Computed values

Compound  Symmetry  Method  Remark  CdO–ZnO mixing energy (Fm-3m endmembers as reference) [meV/atom]
ordered Zn0.75Cd0.25O  Pm-3m  PBE+D3(BJ)  doubtful: it includes the strain energy of another functional's geometry  92.13